Relaxed structures from a DFT study of P substituting for Si at the coincidence interface of tetragonal MoSi2(110) with N-terminated TiN(111)

They can include metastable forms and reference structures, such as a clean host or a free molecule. Learned potentials proposed many of the starting structures, and made any amorphous part.

A periodic cell (Mo26N36PSi51Ti27), relaxed in r2SCAN with the first 30 atoms held:
141
Lattice="9.0347 0 0 4.4959 7.8367 0 1.022 0.5919 23.6454" pbc="T T T"
Ti 1.481 0.875 19.153
Ti 4.508 0.895 19.246
Ti 7.517 0.874 19.198
Ti 2.994 3.488 19.2
Ti 5.972 3.499 19.177
Ti 9.009 3.476 19.153
Ti 4.486 6.066 19.177
Ti 10.533 6.091 19.246
Ti 7.482 6.087 19.255
N 4.514 2.606 20.216
N 9.011 5.101 20.225
N 6.029 5.245 20.211
N 12.02 5.245 20.216
N 7.388 7.903 20.225
N 10.524 2.616 20.314
N 10.594 7.89 20.313
N 7.52 2.629 20.369
N 13.536 7.84 20.369
Mo 9.047 1.76 21.849
Si 6.799 3.035 22.034
Si 11.227 3.023 22.005
Si 9.047 4.551 21.963
Si 13.53 7.013 22.034
Si 6.929 8.209 21.963
Si 11.17 8.223 22.036
Mo 4.515 1.828 22.251
Mo 6.718 5.645 22.257
Mo 11.346 5.633 22.251
Si 4.536 4.381 22.397
Si 8.975 6.952 22.472
Si 6.911 0.524 0.716
Si 9.1 1.792 0.659
Mo 6.877 3.105 0.747
Mo 4.594 7.047 0.747
Si 2.355 0.535 0.77
Si 4.618 1.803 0.773
Mo 2.339 3.109 0.82
Si 4.632 4.437 0.823
Si 9.149 4.404 0.77
Si 11.375 5.736 0.772
Mo 9.142 7.049 0.818
Si 6.837 5.714 0.862
Mo 3.491 1.155 3.045
Mo 8.009 1.16 3.025
Si 5.768 2.47 3.016
Si 10.265 2.467 3.038
Si 3.454 3.755 3.04
Si 7.988 3.753 3.026
Mo 5.734 5.075 3.046
Mo 10.252 5.081 3.045
Si 8.015 6.396 3.049
Si 12.526 6.401 3.016
Si 5.709 7.689 3.026
Si 10.248 7.69 3.048
Si 2.372 0.515 5.297
Si 6.903 0.519 5.296
Si 4.606 1.805 5.298
Si 9.12 1.803 5.31
Mo 2.349 3.115 5.301
Mo 6.87 3.117 5.3
Si 4.612 4.425 5.295
Si 9.14 4.428 5.297
Si 6.849 5.721 5.297
Si 11.371 5.724 5.298
Mo 4.601 7.035 5.3
Mo 9.127 7.04 5.291
Mo 3.482 1.161 7.544
Mo 10.253 5.069 7.544
Si 7.996 6.385 7.512
Mo 8.018 1.165 7.596
Si 5.749 2.475 7.578
Si 10.257 2.461 7.613
Si 3.45 3.752 7.579
Si 8.004 3.76 7.574
Mo 5.748 5.083 7.565
Si 12.521 6.381 7.578
Si 5.723 7.698 7.574
Si 10.263 7.698 7.55
P 6.86 5.726 9.72
Mo 9.122 7.037 9.668
Si 2.457 0.459 9.846
Si 4.617 1.766 9.818
Mo 2.365 3.123 9.836
Mo 6.812 3.21 9.8
Si 4.558 4.393 9.777
Si 9.135 4.529 9.846
Si 11.343 5.753 9.819
Mo 4.653 6.937 9.8
Si 6.864 0.497 9.862
Si 9.008 1.738 10.014
Mo 1.394 0.948 12
Mo 9.03 3.363 12.001
Si 3.063 3.527 12.141
Si 6.05 3.51 12.147
Si 4.534 6.127 12.147
Si 9.098 7.024 12.104
N 4.536 2.819 12.971
N 5.874 5.155 13.006
N 12.217 5.157 12.971
N 7.355 2.721 13.118
N 10.738 2.74 13.105
N 9.037 5.361 13.068
N 13.534 7.652 13.118
N 7.627 7.798 13.068
N 10.386 7.768 13.187
Ti 9.017 1.742 14.124
Ti 6.009 1.653 14.236
Ti 11.939 7.014 14.236
Ti 3.039 1.68 14.291
Ti 7.592 4.431 14.281
Ti 10.483 4.425 14.293
Ti 6.102 7.006 14.281
Ti 4.516 4.369 14.471
Ti 8.975 6.949 14.511
N 7.519 0.875 15.437
N 1.496 0.882 15.464
N 4.514 0.905 15.539
N 3.006 3.494 15.521
N 6.011 3.491 15.523
N 9.023 3.484 15.464
N 4.499 6.102 15.523
N 10.546 6.09 15.54
N 7.482 6.087 15.573
Ti 7.499 2.608 16.674
Ti 10.54 2.625 16.662
Ti 6.033 5.248 16.727
Ti 10.495 7.832 16.75
Ti 13.508 7.833 16.674
Ti 4.504 2.614 16.751
Ti 9.018 5.247 16.753
Ti 12.022 5.232 16.751
Ti 7.518 7.838 16.753
N 6.034 1.745 17.946
N 9.01 1.739 17.927
N 2.986 1.751 17.939
N 7.517 4.339 17.933
N 10.52 4.344 17.939
N 5.984 6.987 17.932
N 12.03 6.991 17.946
N 4.497 4.358 17.964
N 9.011 6.972 18.003

A periodic cell (Mo26N36PSi51Ti27), relaxed in r2SCAN with the first 30 atoms held:
141
Lattice="9.0347 0 0 4.4959 7.8367 0 1.022 0.5919 23.6454" pbc="T T T"
Ti 1.481 0.875 19.153
Ti 4.508 0.895 19.246
Ti 7.517 0.874 19.198
Ti 2.994 3.488 19.2
Ti 5.972 3.499 19.177
Ti 9.009 3.476 19.153
Ti 4.486 6.066 19.177
Ti 10.533 6.091 19.246
Ti 7.482 6.087 19.255
N 4.514 2.606 20.216
N 9.011 5.101 20.225
N 6.029 5.245 20.211
N 12.02 5.245 20.216
N 7.388 7.903 20.225
N 10.524 2.616 20.314
N 10.594 7.89 20.313
N 7.52 2.629 20.369
N 13.536 7.84 20.369
Mo 9.047 1.76 21.849
Si 6.799 3.035 22.034
Si 11.227 3.023 22.005
Si 9.047 4.551 21.963
Si 13.53 7.013 22.034
Si 6.929 8.209 21.963
Si 11.17 8.223 22.036
Mo 4.515 1.828 22.251
Mo 6.718 5.645 22.257
Mo 11.346 5.633 22.251
Si 4.536 4.381 22.397
Si 8.975 6.952 22.472
Si 6.908 0.524 0.718
Si 9.097 1.792 0.66
Mo 6.874 3.105 0.748
Mo 4.59 7.047 0.748
Si 2.352 0.535 0.77
Si 4.615 1.803 0.775
Mo 2.336 3.109 0.821
Si 4.629 4.437 0.824
Si 9.147 4.404 0.771
Si 11.372 5.735 0.774
Mo 9.139 7.049 0.82
Si 6.834 5.714 0.863
Mo 3.486 1.154 3.049
Mo 8.003 1.161 3.026
Si 5.762 2.471 3.02
Si 10.26 2.467 3.041
Si 3.448 3.755 3.042
Si 7.982 3.753 3.028
Mo 5.728 5.075 3.047
Mo 10.246 5.081 3.049
Si 12.52 6.4 3.018
Si 5.703 7.689 3.028
Si 8.009 6.397 3.05
Si 10.242 7.69 3.05
Si 2.363 0.517 5.305
Si 6.894 0.518 5.297
Si 4.596 1.806 5.3
Si 9.111 1.803 5.312
Mo 2.341 3.113 5.305
Mo 6.864 3.113 5.304
Si 4.604 4.426 5.306
Si 9.131 4.427 5.303
Si 6.839 5.721 5.293
Si 11.362 5.723 5.301
Mo 4.59 7.038 5.297
Mo 9.114 7.042 5.299
Mo 5.716 5.075 7.536
Si 7.984 6.374 7.515
Mo 3.451 1.155 7.58
Mo 8.011 1.163 7.594
Si 5.736 2.473 7.58
Si 10.241 2.471 7.607
Si 3.439 3.75 7.587
Si 7.982 3.77 7.593
Mo 10.243 5.074 7.557
Si 12.509 6.382 7.578
Si 5.709 7.683 7.568
Si 10.25 7.7 7.552
Mo 9.098 7.069 9.673
Si 4.631 1.8 9.833
Mo 2.368 3.117 9.842
Mo 6.81 3.171 9.804
Si 4.586 4.428 9.766
Si 6.87 5.711 9.756
Si 11.342 5.745 9.823
Mo 4.637 6.975 9.806
P 2.468 0.408 9.858
Si 6.862 0.496 9.86
Si 9.102 4.552 9.857
Si 8.971 1.765 10.015
Mo 1.428 0.934 11.934
Mo 9.039 3.364 12.015
Si 3.068 3.525 12.141
Si 6.058 3.509 12.142
Si 4.545 6.142 12.14
Si 9.112 7.026 12.11
N 4.543 2.822 12.97
N 5.882 5.16 13.004
N 12.226 5.16 12.967
N 7.36 2.718 13.121
N 10.742 2.723 13.1
N 9.043 5.365 13.06
N 13.551 7.665 13.116
N 7.634 7.802 13.056
N 10.394 7.769 13.19
Ti 9.025 1.744 14.131
Ti 6.014 1.655 14.238
Ti 11.949 7.018 14.235
Ti 3.049 1.683 14.293
Ti 7.601 4.431 14.274
Ti 10.491 4.419 14.286
Ti 6.113 7.011 14.271
Ti 4.522 4.371 14.468
Ti 8.987 6.944 14.517
N 7.526 0.876 15.437
N 1.501 0.882 15.458
N 4.519 0.904 15.538
N 3.01 3.494 15.518
N 6.016 3.493 15.522
N 9.029 3.484 15.465
N 4.505 6.104 15.519
N 10.554 6.089 15.539
N 7.486 6.088 15.569
Ti 7.503 2.607 16.672
Ti 10.546 2.624 16.662
Ti 6.039 5.248 16.726
Ti 12.024 5.23 16.748
Ti 10.5 7.836 16.749
Ti 13.513 7.832 16.674
Ti 4.508 2.614 16.75
Ti 9.022 5.247 16.752
Ti 7.523 7.839 16.751
N 6.036 1.746 17.946
N 9.012 1.739 17.926
N 2.989 1.752 17.939
N 7.52 4.339 17.932
N 10.522 4.345 17.938
N 5.987 6.987 17.931
N 12.033 6.99 17.944
N 4.499 4.359 17.963
N 9.014 6.971 18.002

A periodic cell (Mo26N36PSi51Ti27), relaxed in r2SCAN with the first 30 atoms held:
141
Lattice="9.0347 0 0 4.4959 7.8367 0 1.022 0.5919 23.6454" pbc="T T T"
Ti 1.481 0.875 19.153
Ti 4.508 0.895 19.246
Ti 7.517 0.874 19.198
Ti 2.994 3.488 19.2
Ti 5.972 3.499 19.177
Ti 9.009 3.476 19.153
Ti 4.486 6.066 19.177
Ti 10.533 6.091 19.246
Ti 7.482 6.087 19.255
N 4.514 2.606 20.216
N 9.011 5.101 20.225
N 6.029 5.245 20.211
N 12.02 5.245 20.216
N 7.388 7.903 20.225
N 10.524 2.616 20.314
N 10.594 7.89 20.313
N 7.52 2.629 20.369
N 13.536 7.84 20.369
Mo 9.047 1.76 21.849
Si 6.799 3.035 22.034
Si 11.227 3.023 22.005
Si 9.047 4.551 21.963
Si 13.53 7.013 22.034
Si 6.929 8.209 21.963
Si 11.17 8.223 22.036
Mo 4.515 1.828 22.251
Mo 6.718 5.645 22.257
Mo 11.346 5.633 22.251
Si 4.536 4.381 22.397
Si 8.975 6.952 22.472
Si 6.912 0.524 0.717
Si 9.1 1.791 0.66
Mo 6.877 3.104 0.748
Mo 4.594 7.047 0.749
Si 2.356 0.535 0.771
Si 4.618 1.803 0.774
Mo 2.339 3.109 0.821
Si 4.632 4.437 0.825
Si 9.15 4.403 0.771
Si 11.375 5.735 0.774
Mo 9.143 7.049 0.819
Si 6.837 5.714 0.863
Mo 3.493 1.154 3.047
Mo 8.01 1.16 3.027
Si 5.768 2.47 3.019
Si 10.267 2.467 3.04
Si 3.456 3.755 3.043
Si 7.989 3.753 3.028
Mo 5.735 5.075 3.05
Mo 10.253 5.081 3.047
Si 8.015 6.396 3.05
Si 12.527 6.4 3.019
Si 5.71 7.688 3.028
Si 10.248 7.689 3.051
Si 2.371 0.514 5.304
Si 6.905 0.52 5.296
Si 4.605 1.805 5.299
Si 9.124 1.805 5.302
Mo 2.349 3.114 5.303
Mo 6.878 3.11 5.305
Si 4.615 4.427 5.308
Si 9.139 4.427 5.304
Si 6.851 5.722 5.3
Si 11.371 5.722 5.299
Mo 4.599 7.045 5.305
Mo 9.124 7.038 5.295
Mo 3.481 1.162 7.546
Mo 5.73 5.072 7.542
Mo 10.254 5.067 7.546
Si 8.001 6.387 7.539
Si 10.264 7.698 7.526
Mo 8.004 1.157 7.634
Si 5.739 2.479 7.572
Si 10.257 2.462 7.612
Si 3.454 3.754 7.588
Si 7.992 3.77 7.594
Si 12.52 6.37 7.572
Si 5.726 7.682 7.594
Mo 9.176 7.068 9.674
Si 4.589 1.794 9.828
Mo 2.372 3.127 9.835
Mo 6.823 3.149 9.806
Si 4.609 4.424 9.772
Si 6.889 5.744 9.764
Si 11.354 5.714 9.828
Mo 4.605 6.978 9.806
Si 2.472 0.423 9.851
P 6.934 0.537 9.864
Si 9.111 4.56 9.852
Si 9.11 1.798 9.975
Mo 1.399 0.934 12.007
Mo 9.02 3.374 12.008
Si 3.064 3.528 12.139
Si 6.046 3.507 12.139
Si 4.53 6.125 12.139
Si 9.124 7.039 12.1
N 4.535 2.82 12.971
N 5.873 5.155 13.001
N 12.217 5.156 12.972
N 7.349 2.716 13.115
N 10.737 2.739 13.097
N 9.043 5.362 13.057
N 13.527 7.649 13.115
N 7.631 7.801 13.057
N 10.392 7.772 13.197
Ti 9.02 1.744 14.118
Ti 6.011 1.656 14.238
Ti 11.943 7.014 14.238
Ti 3.042 1.682 14.292
Ti 7.597 4.427 14.27
Ti 10.487 4.426 14.293
Ti 6.101 7.013 14.27
Ti 4.516 4.369 14.47
Ti 8.973 6.948 14.504
N 7.521 0.876 15.436
N 1.497 0.881 15.462
N 4.513 0.903 15.539
N 3.005 3.494 15.519
N 6.011 3.492 15.522
N 9.023 3.485 15.462
N 4.499 6.101 15.522
N 10.544 6.091 15.539
N 7.482 6.087 15.569
Ti 7.5 2.609 16.674
Ti 10.539 2.624 16.66
Ti 6.035 5.248 16.725
Ti 10.494 7.832 16.749
Ti 13.509 7.833 16.674
Ti 4.503 2.614 16.751
Ti 9.02 5.246 16.754
Ti 12.021 5.231 16.752
Ti 7.518 7.84 16.754
N 6.033 1.745 17.945
N 9.01 1.739 17.927
N 2.986 1.751 17.938
N 7.517 4.34 17.932
N 10.519 4.345 17.939
N 5.985 6.987 17.931
N 12.03 6.991 17.945
N 4.497 4.358 17.963
N 9.009 6.971 18.001

A periodic cell (Mo26N36PSi51Ti27), relaxed in r2SCAN with the first 30 atoms held:
141
Lattice="9.0347 0 0 4.4959 7.8367 0 1.022 0.5919 23.6454" pbc="T T T"
Ti 1.481 0.875 19.153
Ti 4.508 0.895 19.246
Ti 7.517 0.874 19.198
Ti 2.994 3.488 19.2
Ti 5.972 3.499 19.177
Ti 9.009 3.476 19.153
Ti 4.486 6.066 19.177
Ti 10.533 6.091 19.246
Ti 7.482 6.087 19.255
N 4.514 2.606 20.216
N 9.011 5.101 20.225
N 6.029 5.245 20.211
N 12.02 5.245 20.216
N 7.388 7.903 20.225
N 10.524 2.616 20.314
N 10.594 7.89 20.313
N 7.52 2.629 20.369
N 13.536 7.84 20.369
Mo 9.047 1.76 21.849
Si 6.799 3.035 22.034
Si 11.227 3.023 22.005
Si 9.047 4.551 21.963
Si 13.53 7.013 22.034
Si 6.929 8.209 21.963
Si 11.17 8.223 22.036
Mo 4.515 1.828 22.251
Mo 6.718 5.645 22.257
Mo 11.346 5.633 22.251
Si 4.536 4.381 22.397
Si 8.975 6.952 22.472
Si 6.912 0.523 0.718
Si 9.101 1.791 0.659
Mo 6.878 3.104 0.747
Mo 4.595 7.047 0.747
Si 2.357 0.535 0.771
Si 4.619 1.802 0.773
Mo 2.34 3.109 0.821
Si 4.633 4.436 0.824
Si 9.151 4.403 0.771
Si 11.376 5.735 0.774
Mo 9.143 7.048 0.819
Si 6.838 5.713 0.863
Mo 3.494 1.153 3.048
Mo 8.011 1.159 3.024
Si 5.769 2.47 3.02
Si 10.267 2.466 3.04
Si 3.457 3.754 3.042
Si 7.991 3.753 3.027
Mo 5.735 5.075 3.047
Mo 10.254 5.081 3.049
Si 8.017 6.394 3.049
Si 12.528 6.399 3.018
Si 5.71 7.687 3.027
Si 10.249 7.689 3.049
Si 2.37 0.512 5.292
Si 6.907 0.52 5.292
Si 4.606 1.805 5.301
Si 9.124 1.804 5.313
Mo 2.353 3.109 5.304
Mo 6.877 3.114 5.297
Si 4.618 4.425 5.305
Si 9.141 4.425 5.305
Si 6.853 5.719 5.298
Si 11.374 5.721 5.298
Mo 4.603 7.038 5.302
Mo 9.123 7.04 5.299
Mo 5.732 5.067 7.539
Si 7.998 6.383 7.529
Si 10.283 7.69 7.532
Mo 3.502 1.173 7.576
Mo 8.025 1.167 7.586
Si 5.753 2.47 7.56
Si 10.26 2.462 7.615
Si 3.458 3.765 7.578
Si 7.992 3.765 7.599
Mo 10.256 5.066 7.554
Si 12.522 6.379 7.581
Si 5.727 7.681 7.586
Mo 9.142 7.081 9.666
Si 2.41 0.391 9.831
P 4.58 1.748 9.79
Mo 2.401 3.106 9.832
Mo 6.795 3.147 9.807
Si 4.597 4.444 9.803
Si 9.101 4.543 9.845
Si 6.883 5.723 9.762
Si 11.343 5.735 9.821
Mo 4.624 6.964 9.805
Si 6.906 0.469 9.862
Si 9.018 1.747 10.02
Mo 1.403 0.93 12.011
Mo 9.02 3.372 12.009
Si 3.07 3.539 12.143
Si 6.036 3.51 12.14
Si 4.53 6.128 12.14
Si 9.115 7.019 12.104
N 4.531 2.821 12.979
N 5.872 5.157 13.007
N 12.214 5.161 12.974
N 7.348 2.719 13.116
N 10.736 2.74 13.092
N 9.039 5.362 13.053
N 13.528 7.65 13.12
N 7.63 7.797 13.058
N 10.389 7.769 13.191
Ti 9.016 1.741 14.117
Ti 6.008 1.657 14.237
Ti 11.938 7.013 14.238
Ti 3.041 1.687 14.291
Ti 7.594 4.428 14.269
Ti 10.487 4.422 14.293
Ti 6.1 7.012 14.271
Ti 4.516 4.369 14.472
Ti 8.969 6.952 14.506
N 7.519 0.876 15.436
N 1.495 0.882 15.463
N 4.513 0.904 15.539
N 3.003 3.494 15.52
N 6.01 3.492 15.523
N 9.022 3.484 15.462
N 4.498 6.102 15.524
N 10.542 6.091 15.539
N 7.481 6.087 15.571
Ti 7.498 2.609 16.673
Ti 10.538 2.624 16.661
Ti 6.035 5.249 16.726
Ti 10.494 7.832 16.749
Ti 13.507 7.833 16.674
Ti 4.501 2.614 16.75
Ti 9.02 5.247 16.755
Ti 12.02 5.23 16.752
Ti 7.517 7.84 16.754
N 6.033 1.746 17.945
N 9.009 1.739 17.927
N 2.986 1.751 17.939
N 7.517 4.34 17.932
N 10.518 4.345 17.939
N 5.984 6.987 17.932
N 12.03 6.991 17.945
N 4.497 4.358 17.963
N 9.009 6.972 18.001

A periodic cell (Mo26N36PSi51Ti27), relaxed in r2SCAN with the first 30 atoms held:
141
Lattice="9.0347 0 0 4.4959 7.8367 0 1.022 0.5919 23.6454" pbc="T T T"
Ti 1.481 0.875 19.153
Ti 4.508 0.895 19.246
Ti 7.517 0.874 19.198
Ti 2.994 3.488 19.2
Ti 5.972 3.499 19.177
Ti 9.009 3.476 19.153
Ti 4.486 6.066 19.177
Ti 10.533 6.091 19.246
Ti 7.482 6.087 19.255
N 4.514 2.606 20.216
N 9.011 5.101 20.225
N 6.029 5.245 20.211
N 12.02 5.245 20.216
N 7.388 7.903 20.225
N 10.524 2.616 20.314
N 10.594 7.89 20.313
N 7.52 2.629 20.369
N 13.536 7.84 20.369
Mo 9.047 1.76 21.849
Si 6.799 3.035 22.034
Si 11.227 3.023 22.005
Si 9.047 4.551 21.963
Si 13.53 7.013 22.034
Si 6.929 8.209 21.963
Si 11.17 8.223 22.036
Mo 4.515 1.828 22.251
Mo 6.718 5.645 22.257
Mo 11.346 5.633 22.251
Si 4.536 4.381 22.397
Si 8.975 6.952 22.472
Si 6.912 0.523 0.716
Si 9.1 1.791 0.658
Mo 6.877 3.104 0.747
Mo 4.594 7.046 0.747
Si 2.356 0.534 0.769
Si 4.618 1.802 0.773
Mo 2.339 3.108 0.82
Si 4.633 4.436 0.822
Si 9.15 4.403 0.769
Si 11.376 5.735 0.773
Mo 9.143 7.048 0.818
Si 6.838 5.713 0.862
Mo 3.493 1.153 3.045
Mo 8.01 1.159 3.025
Si 5.769 2.47 3.016
Si 10.266 2.466 3.037
Si 3.455 3.754 3.042
Si 7.99 3.752 3.025
Mo 5.735 5.074 3.046
Mo 10.252 5.082 3.045
Si 8.017 6.396 3.047
Si 12.527 6.4 3.016
Si 5.71 7.689 3.026
Si 10.249 7.689 3.047
Si 2.37 0.516 5.303
Si 6.904 0.519 5.291
Si 4.604 1.805 5.293
Si 9.122 1.804 5.312
Mo 2.348 3.113 5.295
Mo 6.875 3.116 5.301
Si 4.617 4.427 5.304
Si 9.141 4.424 5.303
Si 6.854 5.723 5.283
Si 11.371 5.72 5.293
Mo 4.604 7.038 5.301
Mo 9.125 7.038 5.297
Mo 3.479 1.166 7.547
Mo 10.256 5.063 7.547
Si 7.996 6.384 7.526
Si 10.265 7.698 7.542
Mo 8.023 1.167 7.602
Si 5.748 2.456 7.562
Si 10.261 2.463 7.625
Si 3.451 3.752 7.552
Si 7.993 3.769 7.588
Mo 5.712 5.061 7.554
Si 12.505 6.389 7.562
Si 5.726 7.683 7.588
P 4.619 4.429 9.706
Mo 9.146 7.05 9.668
Si 2.456 0.434 9.842
Si 6.873 0.502 9.848
Si 4.615 1.748 9.846
Mo 2.413 3.15 9.838
Mo 6.774 3.199 9.8
Si 9.112 4.54 9.842
Si 6.919 5.761 9.773
Si 11.326 5.759 9.846
Mo 4.625 6.909 9.8
Si 9.012 1.74 10.023
Mo 1.397 0.942 12.002
Mo 9.027 3.369 12.003
Si 9.111 7.03 12.099
Si 3.059 3.525 12.15
Si 6.054 3.497 12.155
Si 4.526 6.136 12.155
N 4.535 2.82 12.975
N 5.871 5.153 12.999
N 12.217 5.156 12.976
N 7.355 2.714 13.122
N 10.734 2.737 13.103
N 9.04 5.361 13.059
N 13.529 7.654 13.122
N 7.629 7.799 13.058
N 10.388 7.77 13.191
Ti 9.017 1.742 14.121
Ti 6.006 1.651 14.244
Ti 11.936 7.013 14.245
Ti 3.043 1.681 14.295
Ti 7.597 4.429 14.273
Ti 10.487 4.426 14.296
Ti 6.103 7.011 14.273
Ti 4.516 4.368 14.473
Ti 8.972 6.947 14.504
N 7.521 0.876 15.438
N 1.495 0.881 15.463
N 4.513 0.902 15.54
N 3.005 3.494 15.522
N 6.011 3.492 15.524
N 9.023 3.482 15.463
N 4.499 6.101 15.524
N 10.543 6.091 15.541
N 7.481 6.086 15.571
Ti 7.499 2.608 16.674
Ti 10.539 2.624 16.662
Ti 6.034 5.247 16.727
Ti 10.495 7.831 16.748
Ti 13.508 7.833 16.675
Ti 4.503 2.615 16.753
Ti 9.02 5.246 16.753
Ti 12.022 5.23 16.754
Ti 7.518 7.84 16.752
N 6.033 1.745 17.946
N 9.01 1.739 17.927
N 2.986 1.75 17.939
N 7.517 4.34 17.932
N 10.519 4.345 17.939
N 5.985 6.987 17.932
N 12.03 6.991 17.946
N 4.497 4.358 17.964
N 9.01 6.971 18.002

A periodic cell (Mo26N36PSi51Ti27), relaxed in r2SCAN with the first 30 atoms held:
141
Lattice="9.0347 0 0 4.4959 7.8367 0 1.022 0.5919 23.6454" pbc="T T T"
Ti 1.481 0.875 19.153
Ti 4.508 0.895 19.246
Ti 7.517 0.874 19.198
Ti 2.994 3.488 19.2
Ti 5.972 3.499 19.177
Ti 9.009 3.476 19.153
Ti 4.486 6.066 19.177
Ti 10.533 6.091 19.246
Ti 7.482 6.087 19.255
N 4.514 2.606 20.216
N 9.011 5.101 20.225
N 6.029 5.245 20.211
N 12.02 5.245 20.216
N 7.388 7.903 20.225
N 10.524 2.616 20.314
N 10.594 7.89 20.313
N 7.52 2.629 20.369
N 13.536 7.84 20.369
Mo 9.047 1.76 21.849
Si 6.799 3.035 22.034
Si 11.227 3.023 22.005
Si 9.047 4.551 21.963
Si 13.53 7.013 22.034
Si 6.929 8.209 21.963
Si 11.17 8.223 22.036
Mo 4.515 1.828 22.251
Mo 6.718 5.645 22.257
Mo 11.346 5.633 22.251
Si 4.536 4.381 22.397
Si 8.975 6.952 22.472
Si 6.912 0.524 0.718
Si 9.1 1.792 0.659
Mo 6.878 3.105 0.748
Mo 4.594 7.047 0.748
Si 2.356 0.535 0.771
Si 4.618 1.803 0.774
Mo 2.339 3.109 0.821
Si 4.633 4.437 0.824
Si 9.15 4.404 0.771
Si 11.375 5.736 0.774
Mo 9.143 7.049 0.819
Si 6.838 5.714 0.864
Mo 3.493 1.154 3.047
Mo 8.009 1.16 3.027
Si 5.769 2.471 3.019
Si 10.266 2.467 3.041
Si 3.456 3.756 3.039
Si 7.989 3.753 3.028
Mo 5.735 5.075 3.048
Mo 10.253 5.082 3.047
Si 8.016 6.396 3.05
Si 12.527 6.401 3.019
Si 5.71 7.689 3.028
Si 10.248 7.69 3.051
Si 2.371 0.514 5.303
Si 6.905 0.52 5.298
Si 4.606 1.808 5.298
Si 9.12 1.804 5.312
Mo 2.349 3.114 5.299
Mo 6.876 3.111 5.303
Si 4.615 4.427 5.306
Si 9.139 4.427 5.303
Si 6.85 5.721 5.297
Si 11.373 5.722 5.298
Mo 4.599 7.042 5.303
Mo 9.126 7.039 5.297
Mo 3.486 1.163 7.548
Mo 5.727 5.071 7.539
Mo 10.257 5.071 7.548
Si 7.994 6.384 7.527
Si 10.265 7.699 7.538
Mo 8.037 1.176 7.628
Si 5.749 2.475 7.578
Si 10.275 2.472 7.577
Si 3.453 3.754 7.585
Si 7.992 3.776 7.591
Si 12.521 6.381 7.578
Si 5.731 7.679 7.591
Mo 9.137 7.046 9.672
Si 2.471 0.419 9.844
Si 6.82 0.471 9.843
Si 4.597 1.781 9.825
Mo 2.373 3.128 9.838
Mo 6.821 3.159 9.808
Si 4.586 4.41 9.767
Si 9.106 4.561 9.845
Si 6.869 5.732 9.763
Si 11.346 5.728 9.826
Mo 4.613 6.971 9.808
P 8.852 1.648 10.14
Mo 1.388 0.958 11.98
Mo 9.036 3.353 11.981
Si 3.052 3.521 12.14
Si 6.052 3.507 12.145
Si 4.533 6.131 12.145
Si 9.099 7.024 12.1
N 4.534 2.82 12.97
N 5.875 5.156 13.001
N 12.216 5.155 12.97
N 7.354 2.719 13.119
N 10.733 2.737 13.117
N 9.037 5.352 13.059
N 13.532 7.651 13.119
N 7.619 7.802 13.059
N 10.382 7.766 13.189
Ti 9.014 1.741 14.13
Ti 6.001 1.65 14.238
Ti 11.931 7.01 14.238
Ti 3.042 1.68 14.293
Ti 7.595 4.428 14.27
Ti 10.485 4.427 14.295
Ti 6.1 7.01 14.27
Ti 4.514 4.368 14.469
Ti 8.971 6.947 14.508
N 7.519 0.876 15.435
N 1.494 0.881 15.461
N 4.512 0.902 15.538
N 3.005 3.494 15.522
N 6.01 3.491 15.521
N 9.021 3.482 15.461
N 4.498 6.101 15.521
N 10.543 6.09 15.539
N 7.478 6.085 15.568
Ti 7.498 2.609 16.674
Ti 10.538 2.623 16.661
Ti 6.031 5.247 16.728
Ti 9.018 5.245 16.75
Ti 7.516 7.838 16.75
Ti 10.495 7.832 16.745
Ti 13.508 7.832 16.674
Ti 4.503 2.615 16.752
Ti 12.022 5.231 16.753
N 6.033 1.745 17.946
N 9.009 1.739 17.927
N 2.986 1.75 17.938
N 7.517 4.339 17.932
N 10.518 4.345 17.938
N 5.984 6.987 17.931
N 12.029 6.991 17.945
N 4.496 4.358 17.963
N 9.009 6.971 18.001
